{"formula": "In on Hf's site near the interface of amorphous HfO2 on amorphous In2O3", "case": "5.4 Å into the amorphous HfO2 from interface 1, at a site bonded to 7 O, Fermi level at the VBM of amorphous In2O3, against tetragonal In and hcp Hf", "xc": "HSE06", "remark": "one site in one model; a hybrid's energy for a metal is a doubtful reference; not checked against measurements", "formation energy, charge state 0 [eV]": 8.09, "formation energy, charge state -1 [eV]": 8.82}
{"formula": "AlH2 adsorbed on Al/Cu-terminated η2-CuAl(001) (axes b < c < a)", "xc": "r²SCAN+rVV10//rev-vdW-DF2", "remark": "the same calculation in rev-vdW-DF2 missed its lab check", "energy of formation from Al(s) and H₂(g) [eV]": -0.52}
{"formula": "Al(N(CH3)2)2 adsorbed on Al/Ru-terminated RuAl(110)", "xc": "optB88-vdW//rev-vdW-DF2", "remark": "the same calculation in rev-vdW-DF2 missed its lab check", "formation energy (reference phases: Al(s), CH₄(g), NH₃(g), H₂(g)) [eV]": 0.83}
{"formula": "CH₃CH₂CH₂CH₂ adsorbed on the Si-terminated HfSi(210) surface (b < c < a)", "xc": "RPBE//rev-vdW-DF2", "remark": "the same calculation in rev-vdW-DF2 missed its lab check", "ΔE_form (ref. CH₄(g) and H₂(g)) [eV]": 3.57}
{"formula": "interstitial O in amorphous Ga-Zn oxide (Ga:Zn = 1:2)", "case": "mean over sites, Fermi level at the conduction band minimum, against ½O2", "xc": "DD-PBE0", "remark": "a learned potential made the glass; not checked against measurements, and a related check on crystals missed", "formation energy of the defect in the 0 charge state [eV]": 0.79, "formation energy of the defect in the -2 charge state [eV]": -2.91}
{"formula": "interstitial H near the interface of pseudomorphic Si on Si0.75Ge0.25(001)", "case": "6.8 Å into the Si from interface 1, bonded to 2 Si at charge +1, bonded to 1 Si at charge -1, Fermi level at the VBM of Si0.75Ge0.25, against H2 molecules", "xc": "HISS", "remark": "one site in one model; not checked against measurements", "formation energy, charge state 0 [eV]": 1.81, "formation energy, charge state -1 [eV]": 2.54}
{"formula": "NH₂* on Rh(211) at an acac precoverage of 1.7 nm⁻²", "case": "1.78 nm² cell, acac: acetylacetonate", "xc": "RPBE//rev-vdW-DF2", "remark": "the same calculation in rev-vdW-DF2 missed its lab check on clean surfaces", "ΔE_form (ref. NH₃(g) and H₂(g)) [eV]": -0.42}
{"formula": "N on O's site near the interface of amorphous Al2O3 on amorphous In3GaZn2O8", "case": "0.2 Å into the amorphous Al2O3 from interface 1, at a site bonded to 3 Al, Fermi level at the VBM of amorphous In3GaZn2O8, against N2 molecules and O2 molecules", "xc": "HSE06", "remark": "one site in one model; not checked against measurements", "formation energy, charge state +1 [eV]": 3.72, "formation energy, charge state 0 [eV]": 5.39, "formation energy, charge state -1 [eV]": 6.79}
{"formula": "SiH₂CH₃ on the Si-terminated (110) surface of Mo₃Si precovered with 17.7 F/nm²", "case": "slab cell with a surface area of 1.35 nm²", "xc": "RPBE//rev-vdW-DF2", "remark": "the same calculation in rev-vdW-DF2 missed its lab check on clean surfaces; the surface itself rearranges; the layer rearranges into a higher form than its reference, and a lower one may exist; an adsorbed state may be short-lived", "energy of formation from CH₄(g), SiH₄(g) and H₂(g) [eV]": 2.11, "adsorption energy relative to that on the clean surface (positive = destabilized) [eV]": 2.51}
{"formula": "SiH₃SiH₂ adsorbate on RuSi(110) in the CsCl structure, terminated by both Ru and Si, carrying 8.2 preadsorbed Si per nm²", "case": "slab cell with a surface area of 0.97 nm²", "xc": "optB88-vdW//rev-vdW-DF2", "remark": "the same calculation in rev-vdW-DF2 missed its lab check on clean surfaces; the surface itself rearranges; an adsorbed state may be short-lived", "ΔE_form (ref. SiH₄(g) and H₂(g)) [eV]": -0.83}
{"formula": "an O vacancy near the interface of HfO2/SiO2 on Si(001)", "case": "1.7 Å into the amorphous SiO2 from interface 3, the second interface of SiO2 with HfO2, at a site bonded to 2 Si, Fermi level at the VBM of Si, against O2 molecules", "xc": "HSE06", "remark": "one site in one model; not converged with the cell's size; not checked against measurements", "formation energy, charge state +2 [eV]": 5.69}
{"formula": "Hf_Mo defect near the amorphous HfO₂/1L MoS₂ interface", "case": "3.0 Å into the monolayer MoS2 from interface 2, at a site bonded to 6 S, Fermi level at the VBM of monolayer MoS2, against hcp Hf and bcc Mo", "xc": "HISS", "remark": "one site in one model; a hybrid's energy for a metal is a doubtful reference; not checked against measurements", "formation energy, charge state +1 [eV]": -0.67, "formation energy, charge state -1 [eV]": 0.22, "formation energy, charge state -2 [eV]": 1.43}
{"formula": "interstitial H near the interface of amorphous Al2O3 on SnO(001)", "case": "0.4 Å into the amorphous Al2O3 from interface 1, bonded to 1 O at charge +1, bonded to 1 Sn at charge -1, Fermi level at the VBM of SnO, against H2 molecules", "xc": "HISS", "remark": "one site in one model; not checked against measurements", "formation energy, charge state +1 [eV]": -0.39}
{"formula": "HCO on Ru(0001) with 5.9 preadsorbed CO per nm²", "case": "slab cell with a surface area of 1.02 nm²", "xc": "optB88-vdW//rev-vdW-DF2", "remark": "the same calculation in rev-vdW-DF2 missed its lab check on clean surfaces; an adsorbed state may be short-lived", "energy of formation from CH₄(g), H₂O(g) and H₂(g) [eV]": 1.20, "adsorption energy relative to that on the clean surface (positive = destabilized) [eV]": 0.08}
{"formula": "interstitial O near the SiO₂/4H-SiC interfaces on both polar faces", "case": "0.7 Å into the amorphous SiO2 from interface 1, the Si face, (0001), of 4H-SiC against SiO2, bonded to 1 C + 1 Si at charge +2, bonded to 1 Si at charge -2, Fermi level at the VBM of 4H-SiC, against O2 molecules", "xc": "HSE06", "remark": "one site in one model; not checked against measurements", "formation energy, charge state +2 [eV]": -4.58, "formation energy, charge state +1 [eV]": -3.92, "formation energy, charge state 0 [eV]": -3.47, "formation energy, charge state -1 [eV]": 0.46, "formation energy, charge state -2 [eV]": 3.74}
{"formula": "CH₃C(C)O adsorbed on the Si-terminated (011) surface of MnP-type RhSi (axes b < a < c) with 15.2 Si per nm² adsorbed beforehand", "case": "slab cell with a surface area of 1.58 nm²", "xc": "rev-vdW-DF2", "remark": "this method missed its lab check on clean surfaces; the surface itself rearranges", "energy of formation from CH₄(g), H₂O(g) and H₂(g) [eV]": 2.78, "adsorption energy relative to that on the clean surface (positive = destabilized) [eV]": -0.34}
{"formula": "Ga vacancy near the HfO₂/GaAs(110) interface", "case": "5.0 Å into the GaAs from interface 2, the lower (110) face of GaAs against HfO2, at a site bonded to 4 As, Fermi level at the VBM of GaAs, against α-Ga", "xc": "r2SCAN", "remark": "one site in one model; not checked against measurements", "formation energy, charge state -2 [eV]": 3.94, "formation energy, charge state -3 [eV]": 4.47}
{"formula": "tetragonal Ru₂Al₃", "sg": "I4/mmm", "case": "neutral vacant Ru site", "xc": "RPBE on r²SCAN geometries", "remark": "not checked against measurements", "formation energy relative to bulk Ru [eV]": 2.33}
{"formula": "Al(C₂H₅)Cl adsorbate on Ni₂Al₃(101̄1), Al-terminated", "xc": "RPBE//rev-vdW-DF2", "remark": "the same calculation in rev-vdW-DF2 missed its lab check", "formation energy (reference phases: Al(s), CH₄(g), HCl(g), H₂(g)) [eV]": -0.19}
{"formula": "Ir(100) with adsorbed CH₂C(O)CCHC", "xc": "rev-vdW-DF2", "remark": "this method missed its lab check", "energy of formation from CH₄(g), H₂O(g) and H₂(g) [eV]": 4.74}
{"formula": "a-InGaZnO₄:O_i", "case": "at a site where it rests at charge 0 as a peroxide ion, with O bonded to Ga at 1.94 Å, Ga at 2.32 Å, and O bonded to Ga at 1.89 Å, Zn at 2.27 Å, Zn at 2.36 Å, Fermi level at the conduction band minimum, against ½O2", "xc": "DD-PBE0", "remark": "a learned potential made the glass; not checked against measurements, and a related check on crystals missed; a single hole may be bound too weakly; one site in one model", "formation energy of the defect in the -1 charge state [eV]": 0.16}
{"formula": "oxygen interstitial close to the amorphous Al₂O₃/amorphous InGa₃Zn₂O₈ interface", "case": "2.2 Å into the amorphous InGa3Zn2O8 from interface 1, bonded to 1 Al + 1 In + 1 Zn at charge +2, bonded to 2 Al + 1 Ga + 1 Zn at charge -2, Fermi level at the VBM of amorphous InGa3Zn2O8, against O2 molecules", "xc": "HISS", "remark": "one site in one model; not converged with the cell's size; its depth differs with its charge; not checked against measurements", "formation energy, charge state -1 [eV]": 4.34}
{"formula": "oxygen interstitial close to the amorphous SiO₂/amorphous InGaZnO₄ interface", "case": "1.2 Å into the amorphous InGaZnO4 from interface 1, bonded to 1 In + 1 O at charge +2, bonded to 2 Ga + 1 In at charge -2, Fermi level at the VBM of amorphous InGaZnO4, against O2 molecules", "xc": "HSE06", "remark": "one site in one model; not checked against measurements", "formation energy, charge state +1 [eV]": 0.02, "formation energy, charge state -1 [eV]": 3.66}
{"formula": "SiClI₂ adsorbate on Mo₅Si₃(110), Si-terminated", "xc": "optB88-vdW//rev-vdW-DF2", "remark": "the same calculation in rev-vdW-DF2 missed its lab check", "formation energy relative to HCl(g), SiH₄(g), HI(g) and H₂(g) [eV]": -3.83}